DFT results

wurtzite AlN (P63mc), Y on Al's site next to interstitial H, charge 0, spin 1/2, about Cs symmetry; hybrid DFT (HSE06) (remark: this charge is never the stable one); total spin-up minus spin-down population of the Al atoms 0.06 electrons; total spin-up minus spin-down population of the H atoms 0.53 electrons; total spin-up minus spin-down population of the N atoms 0.40 electrons; total spin-up minus spin-down population of the Y atoms 0.02 electrons
α-aluminum oxide, Zn(Al)–V(Al) complex, -2 charge state, S = 1, near-C1 symmetry; r²SCAN on HSE06 geometries; total spin-up minus spin-down population of the Al atoms -0.02 electrons; total spin-up minus spin-down population of the O atoms 1.98 electrons; total spin-up minus spin-down population of the Zn atoms 0.04 electrons